First-principles data

compound & symmetry & case & functional & result \\
\hline
L11 NiCu & R-3m & (11-20)-oriented surface, 5.0 Å slab & PBE & mean distance to the nearest neighbour 2.432 Å; distance between the film's outermost nuclei 3.724 Å; shortest distance between two atoms 2.410 Å \\
monoclinic HgPBr & Cm & atomically thin sheet, number of layers: 2 & PBE+D3(BJ) & mean distance to the nearest neighbour 2.380 Å; height between the outermost atoms 7.662 Å; mean spacing of the layers 5.144 Å \\
orthorhombic BiPO4 (bismuth phosphate) & Cmcm & (001)-oriented surface, 7.2 Å slab & PBEsol & mean distance to the nearest neighbour 1.673 Å; distance between the film's outermost nuclei 5.908 Å; shortest distance between two atoms 1.535 Å \\
monoclinic Hf2ZrSe4Te2 & C2/m & atomically thin sheet, number of layers: 2 & PBE+D3(BJ) & mean distance to the nearest neighbour 2.710 Å; height between the outermost atoms 9.990 Å; mean spacing of the layers 6.334 Å \\
tetragonal TaRuN & P4/nmm & (100)-oriented surface, 4.5 Å slab & PBE & mean distance to the nearest neighbour 2.053 Å; distance between the film's outermost nuclei 3.138 Å; shortest distance between two atoms 1.961 Å \\
ordered Zr0.5Ti0.5Si & - & (100)-oriented film, ≈7-Å-thick layer with the outermost Ti substituted by Hf, indices in the ordered crystal's lattice basis & PBEsol & mean distance to the nearest neighbour 2.510 Å; height between the outermost atoms 5.748 Å; distance from a replaced site to the nearest atom of the rest of the film 2.592 Å \\
trigonal ordered GaAs0.5Sb0.5 & P3m1 & (11-20)-oriented surface, 6.3 Å slab & PBE & mean distance to the nearest neighbour 2.524 Å; distance between the film's outermost nuclei 4.905 Å; shortest distance between two atoms 2.450 Å \\
Ga3NSb2 & I-4m2 & (100) surface, 7.8 Å film & PBEsol & mean distance to the nearest neighbour 2.282 Å; distance between the film's outermost nuclei 6.622 Å; shortest distance between two atoms 1.900 Å \\